## TaVCrC2 [R3m], (11-20) surface, 8.9 Å film
WC results
DOS near E_F (about ±0.2 eV): 0.700 states/eV per atom
DOS spin polarization near E_F: -3.42 %
largest single-site spin moment (m_max): 1.585 μB

## Y2Al intermetallic [#62], (001) surface, film thickness 4.7 Å
optB88-vdW results
remark: doubtful: the average over energy may be far from the value at the Fermi level itself, and can even change the other way
DOS near E_F (about ±0.2 eV): 1.128 states/eV per atom

## BaPd2Al5 intermetallic [#71], (010) surface, film thickness 18.3 Å
DFT-HSE06 results
DOS near E_F (about ±0.2 eV): 0.311 states/eV per atom

## ThC, (001) film, about 8 Å thick
DFT-r2SCAN results
DOS near E_F (about ±0.2 eV): 0.328 states/eV per atom

## NbNi2 intermetallic [#139], (001) surface, film thickness 7.8 Å
HSEsol results
DOS near E_F (about ±0.2 eV): 0.722 states/eV per atom

## Y2PdGe2 [P4/mbm]
DFT-r2SCAN results
DOS near E_F (about ±0.2 eV): 0.580 states/eV per atom

## vanadium aluminum carbide, (11-20)-oriented slab, about 7 Å thick, orientation given in the ordered crystal's axes, with silicon in place of the outermost aluminum
DFT-HSE06 results
DOS near E_F (about ±0.2 eV): 0.319 states/eV per atom

## ScRu2Bi intermetallic [#225], (110) surface, film thickness 6.8 Å
DFT (LDA) results
DOS near E_F (about ±0.2 eV): 0.987 states/eV per atom

## Nb3Al2 [P4/mbm], (100) surface, 13.9 Å film
DFT-r2SCAN results
DOS near E_F (about ±0.2 eV): 0.628 states/eV per atom

## Mn2Co3Al intermetallic [#65], (010) surface, film thickness 5.9 Å
DFT-PBEsol results
DOS near E_F (about ±0.2 eV): 1.041 states/eV per atom
DOS spin polarization near E_F: 12.35 %
largest single-site spin moment (m_max): 2.942 μB

## Sc3Co2Pd intermetallic [#123], (110) surface, film thickness 6.7 Å
DFT-r2SCAN results
remark: doubtful
DOS near E_F (about ±0.2 eV): 0.600 states/eV per atom

## Pt5Au4 intermetallic [#139], (100) surface, film thickness 8.5 Å
DFT-PBEsol results
DOS near E_F (about ±0.2 eV): 1.173 states/eV per atom

## MoVC2, (10-10) film, about 10 Å thick, with B for the outermost C
DFT-r2SCAN results
DOS near E_F (about ±0.2 eV): 0.656 states/eV per atom

## LaRhNiAl2 intermetallic [#129], (100) surface, film thickness 8.5 Å
DFT-r2SCAN results
DOS near E_F (about ±0.2 eV): 0.739 states/eV per atom

## scandium tin oxide Sc6Sn2O [#225], (111) surface, film thickness 5.1 Å
DFT-HSE06 results
DOS near E_F (about ±0.2 eV): 0.554 states/eV per atom

## Zr2FeIn [P4/mmm]
DFT-r2SCAN results
remark: doubtful: it relaxed to a cell whose proportions differ from the given one's by over 8%
DOS near E_F (about ±0.2 eV): 0.483 states/eV per atom
mean Fermi velocity ⟨v_F⟩: 3.309 10⁵ m/s
DOS spin polarization near E_F: 24.37 %
G_Hill: 33.01 GPa
E_VRH: 89.81 GPa
single-crystal elastic constant C11: 161.9 GPa

## Y3Pd2Sn3 intermetallic [#189]
DFT-HSE06 results
DOS near E_F (about ±0.2 eV): 0.436 states/eV per atom

## Hf6PdGa2 intermetallic [#189], (10-10) surface, film thickness 13.5 Å
r2SCAN+SOC results
DOS near E_F (about ±0.2 eV): 0.963 states/eV per atom

## NiAgCu2 intermetallic [#160], (11-20) surface, film thickness 6.6 Å
vdW-DF-cx results
DOS near E_F (about ±0.2 eV): 0.682 states/eV per atom
DOS spin polarization near E_F: -32.83 %
largest single-site spin moment (m_max): 0.484 μB

## WRu2 intermetallic [#141], (001) surface, film thickness 5.9 Å
DFT-PBEsol results
DOS near E_F (about ±0.2 eV): 1.164 states/eV per atom

## MgAuZn2 [I4/mmm], (100) surface, 4.0 Å film
HISS+SOC results
remark: doubtful
DOS near E_F (about ±0.2 eV): 0.276 states/eV per atom

## Au8Ag intermetallic [#139], (110) surface, film thickness 18.3 Å
WC results
remark: doubtful
DOS near E_F (about ±0.2 eV): 0.258 states/eV per atom

## zirconium aluminum nitride Zr2AlN [#166], (11-20) surface, film thickness 9.6 Å
optPBE-vdW results
DOS near E_F (about ±0.2 eV): 0.478 states/eV per atom

## nickel tin antimonide Ni2Sn2Sb [#11]
r2SCAN-L results
DOS near E_F (about ±0.2 eV): 0.425 states/eV per atom